First-principles data

When Mg₇Mn(O₂)₈ in R3̄, #148 is calculated with HSE06, the theoretical Eg is 4.3 eV. We ran r2SCAN on a (0001)-oriented TlNdSe₂ surface in R3̄m, #166 and found that its surface energy σ is 0.2 J m⁻². When CaZrGeO5 in P-1 is calculated with PBE0, the net spin moment is 0.0 μB/atom. When alpha-MnAs in P63/mmc is calculated with r2SCAN, the largest site-resolved magnetic moment is 3.73 μB, the saturation magnetization is 1.23 T, the absolute DOS spin polarization at EF is 8 % and the E(lowest non-FM order) − E(FM) is 74 meV per magnetic atom. Experiment gives it an ordered moment of 3.5 μB (NiAs type, powder, for Mn, 130 K, magnetic form factor extrapolated to zero scattering vector, neutron diffraction) and a saturation magnetisation of 0.842 T (hexagonal). We ran r2SCAN on La₁₂Ni₆O₂₅ in C222, #21 and found that its average volume per atom is 13 Å³/atom. We ran r2SCAN+rVV10 on lanthanum monogermanide in Cmcm, #63 and found that its bulk modulus K is 67 GPa. When Mg2HgSe3 in P-4m2 is calculated with r2SCAN+rVV10, the Eb (hydrogenic donor) is 24.8 meV, the donor Bohr radius is 27.6 Å and the static relative permittivity εr screening a point charge is 10.6. We ran r2SCAN on a (101)-oriented HfMnAs surface in Pnma, #62 and found that its surface energy σ is 1.8 J m⁻². We ran r2SCAN on a (041)-oriented Nd₂CuSn₆ surface in Cmmm, #65 and found that its E_vac − EF is 3.9 eV. We ran PBEsol on β-Nb2N in P-31m and found that its bulk modulus K is 277 GPa. We ran r2SCAN on NaCa₇Ta₃₂O₈₈ in P312, #149 and found that its density ρ is 7.55 g/cc, its energy relative to competing phases is 11 meV per atom, its cohesive energy (E_coh) is 7.24 eV/atom and its DOS at the Fermi level is 0.18 per eV per atom. We ran rev-vdW-DF2 on neodymium tritelluride in Cmcm, #63 and found that its density ρ is 7.00 g/cc, its energy relative to competing phases is -18 meV per atom and its DOS at the Fermi level is 0.23 per eV per atom. We ran the study of a defect in HSE06 (with r2SCAN+rVV10's lattice and size correction) on a Te monovacancy in InSiTe₃ in P3̄1m, #162 and found that its energy distance from the Te vacancy's deepest charge transition level to the closer band edge with the HSE06 hybrid functional is 0.37 eV and its depth of the defect donor level from the conduction band edge (HSE06 hybrid functional) is 0.65 eV. When a (112̄2)-oriented Ba₃CoN₃ surface in P6₃/m, #176 is calculated with r2SCAN, the surface energy σ is 0.6 J m⁻². When BaSr₂I₆ in C2/c, #15 is calculated with r2SCAN, the density ρ is 4.23 g/cc, the energy relative to competing phases is 15 meV per atom and the cohesive energy (E_coh) is 3.44 eV/atom. When a (113)-oriented Pd₆Ag₅Sb surface in Pmmm, #47 is calculated with RPBE, the RPBE ΔE_ads(*O) is 1.81 eV.